Simulation summary

| formula | symmetry | case | theory | remark | result |
|---|---|---|---|---|---|
| InGaZnO$_4$ | P2/m | interstitial Zn, Ga and Zn ordered in rows, charge +2, on the In site with 6 O at 2.17 to 2.23 Å, atom: In with 4 O at 2.05 to 2.12 Å, 3 Zn at 2.47 to 2.95 Å and 1 Ga at 2.95 Å, part of the defect | HSE06 ΔSCF on r2SCAN geometries | such values missed their lab check, which had only other elements; metastable, as the same atoms form a lower defect | In 3d BE shift referenced to the mean over In sites in the pristine host 1.33 eV |
| amorphous InGaZnO_x (In/Ga/Zn molar ratio 4/1/1) | - | In atom (with a share of the trapped electrons; neighbours O at 2.04, 2.14, 2.17 and 2.21 Å; nearest metal In at 3.14 Å; 1.96 Å from the defect) at an O vacancy (charge 0; the missing O was bonded to 4 In; nearest metals In at 1.6 Å, In at 2.0 Å, In at 2.2 Å, In at 2.6 Å and Ga at 3.7 Å) | HSE06 ΔSCF on r2SCAN geometries | not checked against measurements; a learned potential made the glass; it may ionize in a larger cell | indium 3d core-level binding energy minus its mean value in the film without defects -0.49 eV |
| bixbyite In$_2$O$_3$ | Ia-3 | complex formed by a Zn-for-In substitution and H in an interstitial position, charge 0, on the In site with 6 O at 2.13 to 2.23 Å, atom: In with 6 O at 2.12 to 2.50 Å, 3.4 Å from the defect | HSE06 ΔSCF on r2SCAN geometries | such values missed their lab check, which had only other elements | In 3d binding energy shift with respect to the corresponding site in the pristine bulk 0.25 eV; In 3d BE shift referenced to the mean over In sites in the pristine host 0.26 eV |
| amorphous Al2O3 on amorphous In3GaZn2O8 | - | In atom (bonded to 4 O at 2.14 to 2.29 Å and 1 Zn at 2.60 Å; 2.2 Å from the defect's centre; 4.6 Å into the amorphous In3GaZn2O8 from the interface) at an O vacancy (charge 0; 2.8 Å into the amorphous In3GaZn2O8 from the interface) in a stack | r2SCAN ΔSCF on HSE06 geometries | atoms' shifts narrowly missed their lab check; one small model of the interface; includes a wider rearrangement of the stack | In 3d core-level shift (CLS) referenced to the same atom in the defect-free cell -0.84 eV |
| amorphous InGaO_x (In/Ga = 3/1) | - | In atom (with a share of the trapped electrons; neighbours O at 2.12, 2.12, 2.20 and 2.30 Å; nearest metal In at 2.84 Å; 4.92 Å from the defect) at interstitial H (charge -1; as a hydroxyl; nearest metals In at 2.6 Å, In at 2.7 Å, In at 2.8 Å, In at 2.9 Å and In at 3.1 Å) | HSE06 ΔSCF on r2SCAN geometries | not checked against measurements; a learned potential made the glass; it may ionize in a larger cell; metals trap two of the electrons, and in HSE06 such forms are almost never as stable as charge +1; without the cell's charged background, about 0.2 eV higher per unit of positive charge | indium 3d core-level binding energy minus its mean value in the film without defects -0.33 eV |
| InP | - | N-for-P substitution, charge 0, atom: In with 1 N at 2.25 Å and 3 P at 2.59 Å, 2.2 Å from the defect | PBEsol ΔSCF on r2SCAN geometries | such values missed their lab check, which had only other elements; one k-point can split like atoms by about 0.3 eV | In 3d core-electron binding energy shift (ΔCEBE) relative to the pristine lattice 0.11 eV |
| amorphous InGaZnO_x (In/Ga/Zn molar ratio 3/1/1) | - | In atom (with a share of the trapped electrons; neighbours O at 2.15, 2.21, 2.27 and 2.28 Å; nearest metal In at 2.80 Å; 1.74 Å from the defect) at an O vacancy (charge 0; the missing O was bonded to 3 In; nearest metals In at 1.7 Å, In at 2.0 Å, In at 2.6 Å, Zn at 3.3 Å and In at 3.6 Å) | r2SCAN ΔSCF | not checked against measurements; a learned potential made the glass | indium 3d core-level binding energy minus its mean value in the film without defects -0.24 eV |
| amorphous In-Ga-Zn oxide (In:Ga:Zn = 10:1:1) | - | In atom (with a share of the trapped electrons; neighbours O at 2.10, 2.15 and 2.15 Å; nearest metal In at 2.74 Å; 2.76 Å from the defect) at interstitial H (charge -1; as a hydroxyl; nearest metals In at 2.6 Å, Zn at 2.6 Å, In at 2.7 Å, In at 2.8 Å and Zn at 2.9 Å) | LAK ΔSCF on r2SCAN geometries | not checked against measurements; a learned potential made the glass; it may ionize in a larger cell; metals trap two of the electrons, and in HSE06 such forms are almost never as stable as charge +1; without the cell's charged background, about 0.2 eV higher per unit of positive charge | indium 3d core-level binding energy minus its mean value in the film without defects -0.41 eV |